Q: What does ωB97M-V//r²SCAN+rVV10 give for the etch step *TiF3 + HF(g) → *TiF3-F + H (on 1 O), where F is shared with Ti, Sr and Sr (HF splitting its H-F bond; once the site has reacted with 3 HF) on clean TiO2-terminated (001) surface of tetragonal SrTiO3 (surface unit cell of 1.21 nm²) (remark: not checked against measurements; the product isn't quite the equation's)?
A: The reverse barrier (from an intermediate) is 1.29 eV.

Q: What does RPBE give for a hollow-site C adatom dangling bond backed by three Si near the SiO2/4H-SiC interface on the polar faces (model 3) (0.5 Å into the amorphous SiO2 from interface 1, the Si face, (0001), of 4H-SiC against SiO2, total charge 0, reaction: C• + H2 → C-H + H) (remark: one path at one site in one model; the products have a lower arrangement; no saddle lies above both ends; the same calculation in HSE06 missed its lab check)?
A: The reverse barrier is 0.27 eV.

Q: What does HSE06-D3(BJ)//r²SCAN+rVV10 with a ωB97M-V cluster correction give for the etch step (*Si)2(*SiH)Si• + IF5(g) → (*Si)2(*SiH)SiF + IF4(g) (the dangling bond taking F from IF5) on H/Si(100)-(2×1) with H-Si-Si-H dimers (1.18 nm² supercell) (remark: r2SCAN+rVV10 missed its lab check on barriers; other bonds change too; semilocal DFT tends to lower or remove radicals' barriers)?
A: The reverse barrier (from the adsorbed products) is 3.63 eV and the overall barrier (largest rise from any state to a later one, desorption included) is 1.72 eV.

Q: What does rev-vdW-DF2//r²SCAN+rVV10 give for the reaction O-InEt2* + H2O → O-InEt(OH)* + C2H6 (co-reactant's ligand exchange; following O-H* + InEt3 → O-InEt2* + C2H6; the grafted In is bonded to one O and two OH of the surface) on hydroxylated beta-Ga2O3 (010) surface with 5.8 terminal and 5.8 bridging OH groups per square nanometre (surface cell area 1.37 nm²) (remark: r2SCAN+rVV10 missed its lab check on barriers; a higher saddle may lie on the way; a lower path may exist; the saddle covers only a later part of the step; the saddle covers only part of the step)?
A: The reverse barrier (from the adsorbed products) is 1.47 eV.

Q: What does r2SCAN give for a Ge DB backed by three Ge atoms near the Ge(001)/GeO2 interface (0.9 Å into the Ge from interface 1, total charge 0, reaction: Ge-Cl + H2O → Ge-OH + HCl) (remark: one path at one site in one model; the products have a lower arrangement; not checked against measurements)?
A: The reverse barrier is 0.21 eV and the reaction energy (final less initial state) is 0.75 eV.

Task: estimate the HSE06-D3(BJ)//r²SCAN+rVV10 result for the reaction N-H* + N-Si(NH2)3* → (N)2Si(NH2)2* + NH3 (condensation; following N-H* + SiCl4 → N-SiCl3* + HCl and then N-SiCl3* + NH3 → N-SiCl2(NH2)* + HCl and then N-SiCl2(NH2)* + NH3 → N-SiCl(NH2)2* + HCl and then N-SiCl(NH2)2* + NH3 → N-Si(NH2)3* + HCl; the grafted Si is bonded to one NH of the surface) on NH2/NH-terminated β-Si3N4(0001) (6.0 and 6.0 nm⁻², respectively) (1.50 nm² surface cell) (remark: not checked against measurements; a higher saddle may lie on the way; the by-product is still bonded).
Answer: reverse barrier (from the adsorbed products) 0.41 eV

Task: estimate the HSE06-D3(BJ)//r²SCAN+rVV10 result for the reaction O-H* + SiMe3(NMe2) → O-SiMe3* + HNMe2 (first ligand exchange) on hydroxylated rutile SnO2(110), with 4.7 terminal OH and 4.7 bridging OH per nm² (1.29 nm² cell) (remark: r2SCAN+rVV10 missed its lab check on barriers; a barrierless path may exist; a higher saddle may lie on the way; a lower path may exist; sensitive to the slab's thickness; the saddle covers only a later part of the step; the saddle covers only part of the step).
Answer: reverse barrier (from the adsorbed products) 0.91 eV

Q: What does r2SCAN give for trivalent Si center back-bonded to two Si atoms and one O atom near the Si(001)/HfSiO4 interface (0.7 Å into the Si from interface 1, the upper (001) face of Si against HfSiO4, total charge 0, reaction: Si• + H2O → Si-OH + H) (remark: one path at one site in one model; the released atom ends up bonded, not free; more than one step, with one saddle converged; not checked against measurements)?
A: The reverse barrier is 1.02 eV.

Task: estimate the r²SCAN+rVV10 result for the reaction AlCl3(g) → AlCl2* + Cl* (dissociative adsorption; AlCl2 goes to the C atom and Cl to the Si atom) at two bonded surface atoms (bare Si and bare C) on otherwise H-capped (11-20) surface of the 4H polytype of SiC (1.07 nm² surface cell) (remark: this method missed its lab check on barriers; a higher saddle may lie on the way; the saddle covers only a later part of the step; the saddle covers only part of the step).
Answer: reverse barrier 0.07 eV

Task: estimate the rev-vdW-DF2//r²SCAN+rVV10 result for the etch step (*Si)2GeF2 + F(g) → (*Si)GeF3 + *Si• (F• breaking the Ge-Si back bond, from the Ge side; once the site has reacted with 1 F2) on Si0.5Ge0.5(100)-(2×1) surface, each dimer atom capped by one F (site with one Ge atom initially bonded to two F (1.72, 1.77 Å) and two Si (2.39, 2.40 Å), 1.22 nm² surface cell) (remark: r2SCAN+rVV10 missed its lab check on barriers; a barrierless path may exist; a lower path may exist; one random arrangement of the alloy; semilocal DFT tends to lower or remove radicals' barriers; the etchant has already bound at the start; the path was followed in a higher electronic state; the saddle covers only part of the step; the saddle may be that of another motion).
Answer: reverse barrier (from an intermediate) 0.39 eV

Task: estimate the HISS result for a non-defective O atom near the HfO2/Si(001) interface (0.0 Å into the Si from interface 1, the upper (001) face of Si against HfO2, total charge +1, reaction: H in a bond of the channel → H on the interface's O) (remark: one path at one site in one model; an end point may not be fully relaxed; the products have a lower arrangement; not checked against measurements).
Answer: reverse barrier 0.92 eV

Q: What does r²SCAN+rVV10 give for the reaction Si2H6(g) → Si2H5* + H* (dissociative adsorption; Si2H5 goes to the Ge atom and H to the B atom) at the two atoms of one dimer (bare Ge and bare B) on clean Ge(001)-2x1 (surface cell area 2.56 nm²) (remark: this method missed its lab check on barriers; a barrierless path may exist; one fragment hasn't reached its own site; other bonds change too)?
A: The reverse barrier is 0.46 eV.